Simulation summary

α-cristobalite SiO<sub>2</sub> cut along the (101) plane and hydroxylated to 4.9 Q³ Si–OH groups per nm², etch step (*O)3GeF + H2O(g) → (*O)2GeF(OH) + *OH (H2O breaking the Ge-O back bond; Ge in place of the reacting Si atom), periodic slab with a lateral area of 1.63 nm² by r²SCAN+rVV10 => Ge-O distance at the transition state (a bond that the reaction forms) 1.87 Å, O-H distance at the transition state (a bond that the reaction forms) 1.27 Å, O-H distance at the transition state (a bond that the reaction breaks) 1.17 Å, Ge-O distance at the transition state (a bond that the reaction breaks) 2.11 Å, lower bound on the transition state's imaginary frequency 839 cm-1
(111) surface of silicon with every outermost atom terminated by a single hydrogen atom, etch step (*Si)GeH2(OH) + H2O(g) → *SiH + GeH2(OH)2(g) (H2O breaking the last Ge-Si back bond), periodic slab with a lateral area of 1.15 nm² by r²SCAN+rVV10 (remark: the reference surface relaxed to a lower form) => Ge-O distance at the transition state (a bond that the reaction forms) 1.99 Å, Si-H distance at the transition state (a bond that the reaction forms) 2.13 Å, O-H distance at the transition state (a bond that the reaction breaks) 1.05 Å, Ge-Si distance at the transition state (a bond that the reaction breaks) 3.11 Å